Computed values

| compound | space group | functional | static relative permittivity ε_s entering the polaron model |
|---|---|---|---|
| KZn4Sb3O12 | R3 | r2SCAN | 9.7 |